Q: What does r²SCAN+rVV10 with PBEsol's Born charges and ε∞ give for the Ruddlesden-Popper phase Ba4Zr3O10 ((001) film at +2% biaxial strain, space group Cmce, the ideal Ruddlesden-Popper cell's axes a ≤ b, single domain at 0 K and fixed strain) (remark: not checked against measurements)?
A: The mean zero-frequency dielectric permittivity ε(0) is 65.6, the zero-frequency dielectric constant for E ⊥ film plane is 24.2, the static k-value in the a direction is 86.3, the static permittivity εb is 86.3 and the static k value in the c direction is 24.2.

Task: estimate the r²SCAN+rVV10 result for a slab of hexagonal wurtzite Ga0.67Sc0.33N(0001) in contact on both sides with the (0001) surface of short-circuited hafnium electrodes (8 cation planes thick, ordered alloy with zigzag chains of the minority cation, hcp Hf strained to the film, single domain, planes numbered from the interface P points away from) (remark: not checked against measurements; an interface reacted).
Answer: mean cation Bader charge q_Bader in cation plane 7 1.25 e and mean cation Bader charge q_Bader in cation plane 8 -0.31 e

Task: estimate the r²SCAN ΔSCF on r²SCAN+rVV10 geometries result for an F atom (bonded to C; one of 5 alike) of intact adsorbed hexafluoroacetylacetone (enol) on clean anatase TiO2(101) (θ = 0.86 nm⁻²) (remark: not checked against measurements; at best metastable, as a reacted form is lower).
Answer: F 1s chemical shift relative to F bonded to C in gas-phase Hhfac, mean over 5 alike atoms -0.84 eV, initial-state part of the F 1s shift (relative to F bonded to C in gaseous Hhfac, a mean over 5 such atoms) 0.17 eV and final-state (screening) part of the F 1s shift (relative to F bonded to C in gaseous Hhfac, a mean over 5 such atoms) -1.01 eV

Task: estimate the r²SCAN result for an In atom (bonded to 5 O; 3.81 Å from the defect) at interstitial H (charge -1; as a hydroxyl; nearest metals Zn at 2.3 Å, Zn at 2.4 Å, Zn at 2.5 Å, Zn at 2.5 Å and Zn at 2.5 Å) in amorphous In-Zn oxide (In:Zn = 1:3) (remark: not checked against measurements; a learned potential made the glass; it may ionize in a larger cell; metals trap two of the electrons, and in HSE06 such forms are almost never as stable as charge +1; without the cell's charged background, about 0.2 eV higher per unit of positive charge; with the core hole its sign may differ).
Answer: initial-state contribution to the In 1s binding energy shift from the average over In atoms in the defect-free film -0.48 eV and change in the atom's initial-state In 1s binding energy on introducing the defect 0.05 eV

Q: What does RPBE on rescaled r²SCAN geometries give for a free-standing 0.91 nm thick (112) film of Al3Ti (I4/mmm) (D022 structure, 4 atomic layers) (remark: functionals differ widely on its moments)?
A: The largest local magnetic moment on any atom is 0.00 Bohr magnetons.

Task: estimate the r²SCAN+rVV10 result for the ligand transfer F* + SiBr4 → Br* + SiFBr3, which hands Br to a top Al atom (originally bonded to 3 O and 3 F) on α-Al2O3(0001) slab with a fluorinated surface holding 15.3 F per nm² (cell area 1.37 nm²) (remark: a surface atom is also pulled from its site; the product has a lower form).
Answer: ΔZPE of reaction (separated reactants → separated products) -0.01 eV

Task: estimate the r²SCAN molecular dynamics result for the recoil ejection of AlCl from the surface of initially clean Al(110) surface with Cl at a coverage of 1.1 × 10¹⁴ cm⁻² (kick along the outward normal to the group fragment of 1 Al and 1 Cl as a whole, which has 7 Al-Al bonds to the surface and whose Al lies 2.15 Å below the highest atom, 0.90 nm² cell at 0 K, one trajectory after a recoil of 2.704 eV).
Answer: greatest force pulling the fragment of 1 Al and 1 Cl back 1.35 eV/Å, rise of the fragment of 1 Al and 1 Cl at the greatest force 0.92 Å, angle of its flight from the normal (as the fragment of 1 Al and 1 Cl comes clear) 1 degrees, kinetic energy of its lateral motion (as the fragment of 1 Al and 1 Cl comes clear) 0.00 eV, kinetic energy of its rotation and vibration (as the fragment of 1 Al and 1 Cl comes clear) 0.00 eV and kinetic energy of the slab (as the fragment of 1 Al and 1 Cl comes clear) 0.13 eV

Q: What does r²SCAN give for cleavage along the (111) plane of cubic germanium (Fd-3m) (cleaved between atomic layers spaced 2.46 Å apart)?
A: The rigid-body separation energy E_sep at a crack opening of 0.15 Å is 0.080 J/m², the rigid-body separation energy E_sep at a crack opening of 0.3 Å is 0.265 J/m², the rigid-body separation energy E_sep at a crack opening of 0.45 Å is 0.501 J/m², the rigid-body separation energy E_sep at a crack opening of 0.6 Å is 0.756 J/m², the rigid-body separation energy E_sep at a crack opening of 0.8 Å is 1.094 J/m² and the rigid-body separation energy E_sep at a crack opening of 1.05 Å is 1.483 J/m².

Q: What does r²SCAN give for a Zn atom (bonded to 4 O; 3.69 Å from the defect) at an O vacancy (charge +2; the missing O was bonded to 2 In and 2 Zn; nearest metals Zn at 2.3 Å, Zn at 2.3 Å, In at 2.7 Å, In at 3.0 Å and Zn at 3.0 Å) in amorphous indium zinc oxide with an atomic In:Zn ratio of 1:2 (remark: not checked against measurements; a learned potential made the glass; without the cell's charged background, about 0.2 eV higher per unit of positive charge; with the core hole its sign may differ)?
A: The initial-state contribution to the Zn 1s binding energy shift from the average over Zn atoms in the defect-free film is 0.14 eV and the change in the atom's initial-state Zn 1s binding energy on introducing the defect is 0.06 eV.

Task: estimate the rev-vdW-DF2 result for py adsorbed on a clean ruthenium (10-10) surface (py = pyridine) (not dissociated, surface concentration 1.09E14 cm-2) (remark: the same calculation in r2SCAN+rVV10 missed its lab check).
Answer: ΔE_ads (negative means binding) -2.94 eV

Task: estimate the r²SCAN+rVV10 result for initially bare Ag(111), after adsorbing 1.2 Br per nm² (0.86 nm² cell).
Answer: mean q_Bader of added Br (fcc hollow, bonded to 3 Ag) -0.47 e and average d(Br–Ag) (added Br at fcc site, bound to 3 Ag) 2.745 angstrom

Q: What does PBEsol ΔSCF on r²SCAN geometries give for Nb_Zr–Ge_Zr in monoclinic zirconium(IV) oxide (P2_1/c) (charge -1, atom: O with 1 Nb at 1.95 Å and 2 Zr at 2.16 to 2.25 Å, 1.9 Å from the defect) (remark: such values missed their lab check)?
A: The O 1s core-level shift relative to the same site in the perfect crystal is -0.19 eV and the O 1s core-level binding energy shift relative to the average over O sites in the perfect crystal is 0.04 eV.

Q: What does r²SCAN+rVV10 give for a Ti atom (bonded to 4 I, and to O and 2 Ir of the surface) of intact adsorbed TiI4 on Ir(111), with a quarter layer of O in fcc hollows (2×2) (coverage 0.98 per nm²) (remark: at best metastable, as a reacted form is lower; a bond of the surface opens)?
A: The min. Ti-I bond distance is 2.67 angstrom, the largest bond length d(Ti–I) is 2.97 angstrom, the titanium–oxygen bond distance to the surface is 1.73 angstrom, the minimum adsorbate–substrate bond length d(Ti–Ir) is 2.83 angstrom, the maximum Ti–Ir bond distance to the substrate is 2.84 angstrom and the height z (z = 0 at the top heavy atom of the adsorbate-free surface) is 1.2 angstrom.

Q: What does harmonic transition-state theory on optB88-vdW//rev-vdW-DF2 give for the reaction SiC(CH3)(CHC(CH3)(O))(O)* → acac* + Si* on Rh(100) (acac: acetylacetonate) (remark: the same calculation in rev-vdW-DF2 missed its lab check on barriers)?
A: The log10 of the forward rate coefficient in s⁻¹ at 200 °C is 12.5, the log10 of the forward rate coefficient in s⁻¹ at 300 °C is 12.6, the log10 of the forward rate coefficient in s⁻¹ at 400 °C is 12.6 and the log10 of the backward rate constant in site⁻¹ s⁻¹ at 300 °C and unit coverages is -0.1.

Task: estimate the RPBE//rev-vdW-DF2 result for the reaction CH3CH2I* → CH3CHI* + H* on Mo(110) precovered with 2.3 (Cp) per nm² (1.75 nm² cell) (remark: any barrier to entering the layer is left out; only an estimate, as no saddle converged; a reactant or product has no intact minimum; further bonds break past the saddle).
Answer: ETS relative to the gas-phase reactant 0.69 eV

Q: What does RPBE on r²SCAN+rVV10 geometries give for a ferroelectric orthorhombic (Pca2_1) Hf0.5Zr0.5O2 (001) film sandwiched between short-circuited VO2-terminated SrVO3(001) electrodes (8 cation planes thick, ordered alloy, cubic perovskite SrVO3 strained to fit the film, abrupt single-domain model, polarization counted from cubic fluorite) (remark: not checked against measurements; the electrode is strained by up to 6.8%; an electrode reconstructed; sensitive to spin)?
A: The out-of-plane E-field in the film (negative if depolarizing) is 2.0 MV/cm.